- intermetallic Cr<sub>4</sub>RhPd in F-43m: r²SCAN L* value 81, CIELAB a* (+ red, − green) 0.00, b* coordinate in CIELAB colour space 1, chroma C* 1
- Mg3Rh2Pd in Cmmm: r²SCAN L* value 82, CIELAB a* (+ red, − green) -1, b* coordinate in CIELAB colour space 5, chroma C* 5
- intermetallic Y<sub>3</sub>Pd<sub>2</sub>PtSn<sub>3</sub> in P-62m: r²SCAN L* value 74, CIELAB a* (+ red, − green) 5, b* coordinate in CIELAB colour space 1, chroma C* 5
- intermetallic Mg<sub>2</sub>Pt<sub>2</sub>Zn<sub>3</sub> in C2/m: r²SCAN L* value 88, CIELAB a* (+ red, − green) -1, b* coordinate in CIELAB colour space 14, chroma C* 14
- intermetallic Ti<sub>2</sub>RhAu in P4/mmm: r²SCAN L* value 75, CIELAB a* (+ red, − green) 7, b* coordinate in CIELAB colour space 1, chroma C* 7
- Ga in Cmcm: r²SCAN L* value 93, CIELAB a* (+ red, − green) -1, b* coordinate in CIELAB colour space -2, chroma C* 2
- TaRhAu in Imm2: r²SCAN L* value 77, CIELAB a* (+ red, − green) -4, b* coordinate in CIELAB colour space -4, chroma C* 6
- intermetallic Ir<sub>6</sub>Zn<sub>5</sub>Sn in Immm: r²SCAN L* value 73, CIELAB a* (+ red, − green) -2, b* coordinate in CIELAB colour space -1, chroma C* 2
- Sr4In2N in I41/amd: r²SCAN L* value 74, CIELAB a* (+ red, − green) 4, b* coordinate in CIELAB colour space -2, chroma C* 4
- Sr4Au3Bi in I4/mmm: r²SCAN L* value 81, CIELAB a* (+ red, − green) -3, b* coordinate in CIELAB colour space 9, chroma C* 10
- intermetallic La<sub>3</sub>Ni<sub>3</sub>Bi<sub>4</sub> in I-43d: r²SCAN L* value 73, CIELAB a* (+ red, − green) 0.00, b* coordinate in CIELAB colour space 0.00, chroma C* 0.00
- Sc2RhSi3 in P63/mmc: r²SCAN L* value 78, CIELAB a* (+ red, − green) 1, b* coordinate in CIELAB colour space 3, chroma C* 3
- Pt<sub>2</sub>O<sub>3</sub> (platinum oxide) in Cmmm: r²SCAN L* value 69, CIELAB a* (+ red, − green) 2, b* coordinate in CIELAB colour space 11, chroma C* 11
- Sr<sub>2</sub>Ni<sub>3</sub>PtGe<sub>4</sub> (strontium nickel platinum germanide) in P-4m2: r²SCAN L* value 77, CIELAB a* (+ red, − green) 3, b* coordinate in CIELAB colour space 10, chroma C* 11
- intermetallic W<sub>3</sub>Ir<sub>5</sub> in Cmmm: r²SCAN L* value 83, CIELAB a* (+ red, − green) 1, b* coordinate in CIELAB colour space 2, chroma C* 3
- Y<sub>2</sub>ScP<sub>2</sub> (yttrium scandium phosphide) in P4/mbm: r²SCAN L* value 68, CIELAB a* (+ red, − green) 1, b* coordinate in CIELAB colour space 0.00, chroma C* 1